## tetragonal PtIr2Fe(100) (space group I-4m2, tetragonal), 7.6 Å thick
PET-OMat-S (machine-learned potential) results
surface energy: 2.47 J m-2

## Mg2HfO4 (space group Fd-3m), neutral Mg vacancy, 28-atom cell, from the pure elements
LAK results
remark: doubtful: it includes the strain energy of another functional's geometry
formation enthalpy: 9.85 eV

## monoclinic SnRhY2 (space group P21/m, monoclinic)
vdW-DF3-opt1 results
density of states N(E) averaged over approximately E_F ± 0.2 eV: 0.512 states/eV per atom

## tetragonal Cu2MoTi5 (space group I4/mmm, tetragonal)
HSE06 hybrid DFT results
remark: doubtful: it includes the strain energy of another functional's geometry
formation energy: 0.02 eV/atom

## monoclinic ZrAg2RbCsTe4 (space group P2, monoclinic), neutral antisite Ag on the Zr sublattice, pure-element reservoirs, 36-atom supercell
PET-OMat-S (machine-learned potential) results
formation enthalpy: 4.25 eV

## trigonal Hf2ZrS6 (space group P-31m, trigonal)
rMS-RPBEl results
remark: doubtful: it includes the strain energy of another functional's geometry
formation energy: -1.50 eV/atom

## rhombohedral Sc8C3O (space group R-3m, rhombohedral), neutral Sc monovacancy (next to 2 C and 1 O), pure-element reservoirs, 48-atom supercell
MACE-MPA-0 (machine-learned potential) results
formation enthalpy: 2.83 eV

## 2H-SnS2, Au replacing Sn, substitution level 1/9
HSE06 hybrid DFT results
remark: doubtful: the k-mesh, or the interpolation on it, may be too coarse
calculated largest gap near E_F: 0.395 eV
net μ_spin per cell: 0.000 μ_B
maximum spin magnetic moment on a single atom: 0.000 μ_B
experiment: SnS2 (P-3m1): band gap 2.1 eV (n-type)

## monoclinic NbHfS2Te2 (space group P2/m, monoclinic), sheet, layer count 2
HSE06+D3(BJ) results
density of states N(E) averaged over approximately E_F ± 0.2 eV: 0.463 states/eV per atom

## hexagonal SnIrZr (space group P-62c, hexagonal), Mn replacing Ir (10-fold site), substitution level 1/12
SCAN+rVV10 results
density of states N(E) averaged over approximately E_F ± 0.4 eV: 0.391 states/eV per atom

## monoclinic FeNbScGe2 (space group C2/m, monoclinic)
MACE-MPA-0 (machine-learned potential) results
arithmetic mean of the Voigt and Reuss shear moduli: 61.96 GPa
E_VRH: 159.8 GPa
largest normal-mode wavenumber at the simulation cell's Brillouin-zone center: 285.7 cm-1
Poisson's ratio ν_H in the Hill approximation: 0.290
longitudinal acoustic velocity (polycrystalline average): 5.503 km s⁻¹
speed of sound (shear waves, polycrystal): 2.994 km s⁻¹

## tetragonal GaZnTiZr (space group I-4m2, tetragonal), Nb replacing Zr, substitution level 1/8
r2SCAN meta-GGA results
substitutional energy: 0.34 eV

## monoclinic AsP (space group C2/m, monoclinic), sheet, layer count 3
mBEEF results
CBM depth below vacuum: 4.38 eV

## tetragonal SnY2CaN (space group P4/mmm, tetragonal), neutral Sn interstitial, pure-element reservoirs, 30-atom supercell
DFT (PBEsol) results
formation enthalpy: 2.27 eV

## Tl2SeI4 (space group I4/mmm)
PET-MAD-S 1.6 (machine-learned potential) results
c44: 5.54 GPa
Poisson's ratio ν_H in the Hill approximation: 0.260
longitudinal acoustic velocity (polycrystalline average): 1.956 km s⁻¹
speed of sound (shear waves, polycrystal): 1.114 km s⁻¹
elastic-constant Debye temperature T_D: 106.0 K

## tetragonal AlMnGe (space group I4mm, tetragonal)
DFT (PBEsol) results
bulk modulus K: 165 GPa

## monoclinic LaCO(010) (space group C2/m, monoclinic), 7.9 Å thick
DFT-LDA results
CBM depth below vacuum: 2.11 eV

## rhombohedral LiSbF6 (space group R-3, rhombohedral)
r2SCAN meta-GGA results
remark: doubtful
cell length a: 5.085 Å
experiment: a = 5.18, c = 13.6 Å (rhombohedral, single crystal, single-crystal X-ray diffraction)

## monoclinic Al2TiCl8 (space group C2/c, monoclinic), neutral Ti monovacancy, pure-element reservoirs, 44-atom supercell
vdW-DF2 results
remark: doubtful: it includes the strain energy of another functional's geometry
formation enthalpy: 1.56 eV

## Zn4SiGe3O12 (space group P-1)
r2SCAN meta-GGA results
formation energy: -1.85 eV/atom

## cubic ZnPt6Sb (space group Fm-3m, cubic), neutral Zn monovacancy, pure-element reservoirs, 32-atom supercell
PET-MAD-S 1.6 (machine-learned potential) results
formation enthalpy: 2.13 eV

## Co3Ni8 (space group C2/m), (100) surface, 7.5 Å film
HSEsol results
E_vac − E_F: 4.18 eV

## Hf2NiCu3Ga2 (space group P3m1), (11-20) surface, 4.1 Å film
HSE06 hybrid DFT results
E_vac − E_F: 4.21 eV

## rhombohedral Cr3C2 (space group R-3c, rhombohedral)
DFT (PBEsol) results
density of states N(E) averaged over approximately E_F ± 0.2 eV: 1.160 states/eV per atom

## monoclinic ZnCdSSe (space group Pm, monoclinic), Bi replacing S (site 1 of 4), 25% Bi substitution
DFT-LDA results
calculated energy of the lowest unoccupied state relative to the highest occupied state: 0.000 eV

## monoclinic Sb2STe2 (space group Cm, monoclinic), Br replacing S (3-fold site), substitution level 1/6
r²SCAN+D3(BJ) results
substitutional energy: -0.41 eV

## monoclinic PbCO2Cl (space group C2/m, monoclinic)
DD-r²SCANH results
calculated largest gap near E_F: 5.547 eV
calculated energy of the lowest unoccupied state relative to the highest occupied state: 5.547 eV

## orthorhombic Pd4BaB(001) (space group Pnma, orthorhombic), 11.9 Å thick
r2SCAN meta-GGA results
surface energy: 0.98 J m-2

## SnGeO3 (space group P21/c), sheet, 1 layer
r2SCAN meta-GGA results
valence band maximum below the vacuum level: 6.13 eV

## orthorhombic NiPt5Ge3(010) (space group Amm2, orthorhombic), 5.8 Å thick
WC results
E_vac − E_F: 5.06 eV

## orthorhombic IrLaGe2(001) (space group Cmcm, orthorhombic), 6.6 Å thick
DFT (PBEsol) results
surface energy: 1.23 J m-2

## Sr4Sn2Bi5 (space group P2/m), (001) surface, 9.9 Å film
HSE06 hybrid DFT results
density of states N(E) averaged over approximately E_F ± 0.2 eV: 0.509 states/eV per atom